Relaxed structures from a DFT study of the etch step *InF2 + HF(g) → *InF2-F + H (on 1 O), where F is shared with In and In (HF splitting its H-F bond; once the site has reacted with 2 HF) on bare bixbyite In2O3(111)

They can include metastable forms, forms that only their symmetry keeps from distorting, and reference structures, such as a clean host or a free molecule. Many lattices were held, and may come from another functional. Learned potentials proposed many of the starting structures, and made any amorphous part.

A slab (3 F, 3 H, 48 In and 72 O atoms), relaxed in r2SCAN+rVV10 with the first 40 atoms held:
126
Lattice="14.3236 0 0 -7.1618 12.4046 0 0 0 25" pbc="T T F"
O -0.072 6.263 6
O 1.769 9.211 6
O -1.705 9.331 6
O 3.417 6.011 6.369
O -3.668 6.436 6.37
O 0.243 12.359 6.369
O 10.505 0.03 6.508
O 8.788 2.981 6.468
O 1.933 3.287 6.508
O 5.347 3.3 6.468
O 7.343 6.12 6.468
O 9.039 9.083 6.508
In -0.003 8.268 6.784
In 6.966 1.944 6.857
In 9.152 5.06 6.857
In 5.36 5.396 6.857
In -1.804 5.543 6.966
In 3.259 8.071 6.965
In -1.463 11.191 6.966
In 10.611 2.016 7.104
In 3.6 2.203 7.105
In 1.517 5.307 7.093
In 7.267 8.181 7.105
In -3.327 8.433 7.094
In 1.802 11.065 7.093
In 0.326 2.225 7.333
In -5.4 11.005 7.333
In 5.066 11.575 7.333
O 1.904 0.682 7.372
O 12.775 1.308 7.37
O 6.798 10.41 7.373
O 5.116 0.781 7.595
O 11.085 4.04 7.595
O 5.277 7.579 7.595
O -0.346 4.232 7.854
O 3.665 9.989 7.854
O -3.326 10.585 7.854
O 1.596 7.308 8.069
O -1.633 7.364 8.07
O 0.03 10.133 8.069
O 7.228 2.201 8.959
O 5.458 5.042 8.95
O 8.808 5.16 8.958
O 3.47 2.383 9.235
O 7.49 8.201 9.238
O 10.524 1.82 9.252
O 1.927 4.868 9.371
O -3.926 8.283 9.355
O 1.987 11.644 9.386
O 0.276 1.97 9.493
O -5.605 11.143 9.475
O 5.278 11.68 9.492
In 5.604 7.105 9.746
In 2.05 0.83 9.816
In 5.367 1.278 9.781
In 10.532 3.988 9.758
In 6.853 10.216 9.816
In 12.556 1.331 9.912
In 0.002 4.137 9.979
In 7.156 4.136 9.967
In -3.586 10.33 9.969
In 3.562 10.322 9.998
In 1.75 6.931 10.134
In -2.049 7.442 10.12
In 8.712 1.144 10.216
In 3.79 4.276 10.188
In 8.974 6.974 10.201
In 0.307 10.453 10.155
O -0.307 6.278 10.494
O 1.919 8.991 10.542
O -1.598 9.526 10.453
O -1.933 3.374 10.644
O 5.189 9.014 10.557
O -3.259 12.377 10.582
O 10.864 5.867 10.726
O 3.81 6.434 10.712
O 6.848 0.097 10.775
O 5.508 3.122 10.991
O 8.866 3.256 10.996
O 7.098 6.071 11
O 1.626 0.924 11.871
O 7.08 10.557 11.895
O 12.597 0.93 12.04
O 0.366 4.044 12.108
O -3.866 10.085 12.082
O 3.574 10.653 12.154
O 9.092 0.8 12.354
O 3.235 4.211 12.357
O 9.209 7.483 12.353
O 0.326 10.265 12.417
In -0.314 6.08 12.64
O 1.555 6.964 12.619
O -1.92 7.592 12.582
In -1.77 9.677 12.605
In 2.077 9.118 12.772
In 5.376 9.461 12.77
In -1.463 3.004 12.851
In 10.731 6.068 12.861
In 3.703 6.219 12.853
In -3.819 12.238 12.862
In 7.106 0.04 12.981
In 1.813 2.733 13.012
In 8.629 9.485 12.989
In 0.051 0.023 13.114
In 10.937 0.099 13.118
In 8.824 2.925 13.083
In 5.15 3.195 13.102
In 7.349 6.314 13.109
O 3.874 8.171 13.42
O -1.911 11.573 13.447
O 6.929 2.15 13.5
O -1.904 5.002 13.471
O 8.968 4.991 13.524
O 5.539 5.267 13.499
O 3.644 1.827 13.624
O 6.954 8.307 13.617
O 10.864 2.57 13.68
O 0.06 1.997 13.969
O 5.538 11.304 14.047
O -5.467 11.353 13.954
H 10.89 2.161 14.573
F 1.914 9.902 14.77
H 1.354 10.918 14.865
F 0.823 11.901 14.868
H 5.363 11.34 14.998
F 10.735 0.458 15.105

A slab (3 F, 3 H, 48 In and 72 O atoms), relaxed in r2SCAN+rVV10 with the first 40 atoms held:
126
Lattice="14.3236 0 0 -7.1618 12.4046 0 0 0 25" pbc="T T F"
O -0.072 6.263 6
O 1.769 9.211 6
O -1.705 9.331 6
O 3.417 6.011 6.369
O -3.668 6.436 6.37
O 0.243 12.359 6.369
O 10.505 0.03 6.508
O 8.788 2.981 6.468
O 1.933 3.287 6.508
O 5.347 3.3 6.468
O 7.343 6.12 6.468
O 9.039 9.083 6.508
In -0.003 8.268 6.784
In 6.966 1.944 6.857
In 9.152 5.06 6.857
In 5.36 5.396 6.857
In -1.804 5.543 6.966
In 3.259 8.071 6.965
In -1.463 11.191 6.966
In 10.611 2.016 7.104
In 3.6 2.203 7.105
In 1.517 5.307 7.093
In 7.267 8.181 7.105
In -3.327 8.433 7.094
In 1.802 11.065 7.093
In 0.326 2.225 7.333
In -5.4 11.005 7.333
In 5.066 11.575 7.333
O 1.904 0.682 7.372
O 12.775 1.308 7.37
O 6.798 10.41 7.373
O 5.116 0.781 7.595
O 11.085 4.04 7.595
O 5.277 7.579 7.595
O -0.346 4.232 7.854
O 3.665 9.989 7.854
O -3.326 10.585 7.854
O 1.596 7.308 8.069
O -1.633 7.364 8.07
O 0.03 10.133 8.069
O 7.215 2.214 8.96
O 5.464 5.043 8.96
O 8.805 5.151 8.967
O 10.529 1.822 9.245
O 3.46 2.387 9.237
O 7.505 8.19 9.236
O 1.975 11.645 9.342
O 1.931 4.886 9.377
O -3.923 8.287 9.376
O 0.272 1.971 9.495
O -5.607 11.14 9.482
O 5.301 11.677 9.472
In 5.612 7.095 9.747
In 2.036 0.834 9.823
In 5.346 1.283 9.775
In 10.512 3.976 9.772
In 6.852 10.201 9.803
In 12.546 1.312 9.941
In 0.011 4.145 9.968
In 7.168 4.127 10.009
In -3.586 10.334 9.976
In 3.574 10.347 9.976
In 1.751 6.961 10.145
In -2.049 7.437 10.128
In 0.305 10.452 10.14
In 8.705 1.148 10.166
In 3.789 4.289 10.193
In 8.978 6.966 10.215
O -0.297 6.285 10.507
O 5.198 8.998 10.536
O -1.598 9.527 10.47
O -1.924 3.383 10.613
O 1.915 9.026 10.566
O -3.282 12.383 10.605
O 6.809 0.067 10.721
O 10.862 5.862 10.734
O 3.804 6.45 10.726
O 5.489 3.124 10.994
O 8.867 3.238 11.049
O 7.104 6.07 11.015
O 1.597 0.944 11.883
O 7.069 10.55 11.897
O 12.57 0.915 12.057
O 0.377 4.035 12.108
O -3.876 10.093 12.106
O 3.687 10.714 12.058
O 9.055 0.726 12.221
O 3.232 4.237 12.373
O 9.208 7.458 12.392
O 0.311 10.284 12.464
O -1.929 7.589 12.594
In -1.781 9.669 12.618
In -0.303 6.099 12.656
O 1.55 7.024 12.651
In 5.362 9.489 12.745
In -1.457 2.998 12.764
In 2.134 9.262 12.79
In 7.1 0.037 12.896
In 10.72 6.017 12.873
In 3.683 6.264 12.864
In -3.84 12.24 12.876
In 1.825 2.747 13.01
In 8.616 9.475 13.001
In 14.309 0.019 13.052
In 5.139 3.209 13.102
In 7.362 6.287 13.126
In 8.849 2.782 13.192
In 10.716 0.035 13.343
O 6.879 2.097 13.463
O 8.966 4.916 13.54
O -1.885 4.99 13.464
O 5.522 5.284 13.507
O 3.856 8.223 13.461
O -1.899 11.579 13.467
O 3.63 1.83 13.628
O 10.968 2.504 13.618
O 6.928 8.307 13.601
O -5.526 11.369 13.942
O 0.062 2.003 13.998
O 5.392 11.437 14.122
F 2.393 10.78 14.311
H 11.08 2.493 14.584
F 9.322 1.046 14.722
H -0.818 1.821 15.093
H 5.458 11.389 15.085
F 12.681 1.642 15.655

A slab (3 F, 3 H, 48 In and 72 O atoms), relaxed in r2SCAN+rVV10 with the first 40 atoms held:
126
Lattice="14.3236 0 0 -7.1618 12.4046 0 0 0 25" pbc="T T F"
O -0.072 6.263 6
O 1.769 9.211 6
O -1.705 9.331 6
O 3.417 6.011 6.369
O -3.668 6.436 6.37
O 0.243 12.359 6.369
O 10.505 0.03 6.508
O 8.788 2.981 6.468
O 1.933 3.287 6.508
O 5.347 3.3 6.468
O 7.343 6.12 6.468
O 9.039 9.083 6.508
In -0.003 8.268 6.784
In 6.966 1.944 6.857
In 9.152 5.06 6.857
In 5.36 5.396 6.857
In -1.804 5.543 6.966
In 3.259 8.071 6.965
In -1.463 11.191 6.966
In 10.611 2.016 7.104
In 3.6 2.203 7.105
In 1.517 5.307 7.093
In 7.267 8.181 7.105
In -3.327 8.433 7.094
In 1.802 11.065 7.093
In 0.326 2.225 7.333
In -5.4 11.005 7.333
In 5.066 11.575 7.333
O 1.904 0.682 7.372
O 12.775 1.308 7.37
O 6.798 10.41 7.373
O 5.116 0.781 7.595
O 11.085 4.04 7.595
O 5.277 7.579 7.595
O -0.346 4.232 7.854
O 3.665 9.989 7.854
O -3.326 10.585 7.854
O 1.596 7.308 8.069
O -1.633 7.364 8.07
O 0.03 10.133 8.069
O 5.465 5.039 8.945
O 7.241 2.182 8.966
O 8.807 5.155 8.96
O 10.523 1.822 9.241
O 3.465 2.371 9.23
O 7.49 8.203 9.239
O 1.92 4.863 9.361
O -3.925 8.285 9.361
O 1.984 11.649 9.388
O 0.294 1.983 9.485
O -5.607 11.14 9.475
O 5.282 11.687 9.478
In 5.602 7.108 9.746
In 2.054 0.823 9.824
In 5.378 1.27 9.78
In 12.572 1.362 9.791
In 10.524 3.984 9.767
In 6.851 10.216 9.818
In -0.001 4.144 9.986
In 7.158 4.121 9.972
In -3.585 10.331 9.973
In 3.563 10.346 10.008
In 1.75 6.929 10.124
In -2.051 7.449 10.127
In 3.789 4.267 10.162
In 8.972 6.969 10.201
In 0.311 10.462 10.164
In 8.738 1.132 10.268
O -0.304 6.282 10.491
O 1.924 8.996 10.54
O -1.592 9.542 10.456
O 5.181 9.028 10.55
O -3.254 12.377 10.589
O 12.39 3.344 10.659
O 10.868 5.86 10.727
O 3.801 6.424 10.684
O 6.853 0.093 10.799
O 5.496 3.117 10.977
O 8.868 3.242 11.002
O 7.09 6.068 10.996
O 12.652 0.819 11.909
O 1.599 0.883 11.875
O 7.082 10.548 11.903
H 11.957 0.136 11.968
O 0.335 4.041 12.114
O -3.867 10.096 12.091
O 3.614 10.741 12.155
O 3.21 4.187 12.321
O 9.207 7.488 12.339
O 9.126 0.789 12.397
O 0.35 10.258 12.461
In -0.324 6.093 12.64
O 1.554 6.946 12.623
O -1.926 7.61 12.551
In -1.758 9.69 12.609
In 2.092 9.073 12.744
In 3.7 6.183 12.823
In 5.371 9.481 12.775
In -1.528 3.026 12.866
In 10.715 6.066 12.868
In -3.839 12.229 12.871
In 7.068 0.086 13.007
In 1.774 2.711 12.978
In 8.63 9.467 12.993
In 8.853 2.91 13.102
In 5.123 3.192 13.088
In 7.328 6.309 13.108
In -7.141 12.381 13.155
O 3.901 8.131 13.329
O 6.913 2.199 13.463
O -1.902 5.047 13.483
O 8.947 5.001 13.504
O 5.518 5.255 13.49
O -1.921 11.577 13.468
O 3.606 1.825 13.616
O 6.949 8.305 13.622
O 10.874 2.716 13.701
In 3.036 11.966 13.821
O -0.01 1.968 13.906
O -5.485 11.331 13.98
O 5.449 11.292 14.094
H 10.953 2.073 14.456
F 2.485 10.082 14.593
F 1.095 12.277 14.725
H 5.549 11.214 15.052
F 10.943 0.742 15.272

A slab (3 F, 3 H, 48 In and 72 O atoms), relaxed in r2SCAN+rVV10 with the first 40 atoms held:
126
Lattice="14.3236 0 0 -7.1618 12.4046 0 0 0 25" pbc="T T F"
O -0.072 6.263 6
O 1.769 9.211 6
O -1.705 9.331 6
O 3.417 6.011 6.369
O -3.668 6.436 6.37
O 0.243 12.359 6.369
O 10.505 0.03 6.508
O 8.788 2.981 6.468
O 1.933 3.287 6.508
O 5.347 3.3 6.468
O 7.343 6.12 6.468
O 9.039 9.083 6.508
In -0.003 8.268 6.784
In 6.966 1.944 6.857
In 9.152 5.06 6.857
In 5.36 5.396 6.857
In -1.804 5.543 6.966
In 3.259 8.071 6.965
In -1.463 11.191 6.966
In 10.611 2.016 7.104
In 3.6 2.203 7.105
In 1.517 5.307 7.093
In 7.267 8.181 7.105
In -3.327 8.433 7.094
In 1.802 11.065 7.093
In 0.326 2.225 7.333
In -5.4 11.005 7.333
In 5.066 11.575 7.333
O 1.904 0.682 7.372
O 12.775 1.308 7.37
O 6.798 10.41 7.373
O 5.116 0.781 7.595
O 11.085 4.04 7.595
O 5.277 7.579 7.595
O -0.346 4.232 7.854
O 3.665 9.989 7.854
O -3.326 10.585 7.854
O 1.596 7.308 8.069
O -1.633 7.364 8.07
O 0.03 10.133 8.069
O 5.461 5.031 8.945
O 7.227 2.176 8.963
O 8.803 5.151 8.961
O 10.54 1.823 9.239
O 3.472 2.365 9.233
O 7.491 8.198 9.236
O 1.916 4.86 9.363
O -3.921 8.288 9.361
O 1.968 11.637 9.386
O 0.283 1.968 9.491
O -5.603 11.142 9.477
O 5.272 11.679 9.49
In 5.597 7.093 9.737
In 2.054 0.827 9.819
In 5.383 1.268 9.789
In 10.537 3.992 9.755
In 6.843 10.212 9.798
In 12.571 1.327 9.962
In -0.011 4.127 9.986
In 7.159 4.131 9.977
In -3.592 10.331 9.969
In 3.558 10.341 10.013
In 1.745 6.924 10.126
In -2.05 7.441 10.124
In 8.746 1.158 10.183
In 3.778 4.263 10.166
In 8.972 6.976 10.205
In 0.312 10.445 10.172
O -0.304 6.28 10.491
O 5.171 9.002 10.526
O -1.595 9.548 10.469
O -1.945 3.393 10.638
O 1.895 8.988 10.557
O -3.226 12.371 10.596
O 10.85 5.873 10.727
O 3.798 6.414 10.7
O 6.935 0.132 10.879
O 5.5 3.116 10.965
O 8.857 3.239 11.006
O 7.086 6.071 10.996
O 1.603 0.893 11.866
O 7.047 10.537 11.877
H 10.678 1.108 11.995
O 12.541 0.972 12.064
O 0.346 4.02 12.113
O -3.891 10.1 12.088
O 9.728 0.902 12.19
O 3.571 10.595 12.162
O 3.225 4.166 12.334
O 9.203 7.502 12.343
O 0.31 10.264 12.496
In -0.318 6.053 12.634
O 1.543 6.941 12.64
O -1.932 7.586 12.553
In -1.804 9.651 12.617
In 5.363 9.404 12.729
In 3.697 6.154 12.84
In 2.078 9.058 12.784
In -1.517 2.978 12.91
In 10.721 6.069 12.868
In -3.894 12.214 12.883
In 6.956 -0.001 13.035
In 1.789 2.702 13.005
In 8.593 9.484 12.986
In 14.244 0.025 13.074
In 8.909 2.943 13.114
In 5.161 3.164 13.065
In 7.332 6.309 13.105
O 6.998 2.119 13.343
O 3.894 8.085 13.39
O -1.902 5.024 13.468
O 8.946 5.021 13.509
O 5.543 5.212 13.49
O -1.992 11.512 13.549
O 3.661 1.798 13.598
O 6.937 8.289 13.626
In 3.341 11.906 13.789
O 10.85 2.83 13.875
O -5.57 11.355 13.946
O 0.061 1.976 13.982
O 5.466 11.176 14.116
F 8.504 0.082 14.401
H 10.924 2.115 14.561
F 2.461 10.138 14.603
H 5.639 11.051 15.059
F 11.057 0.732 15.284
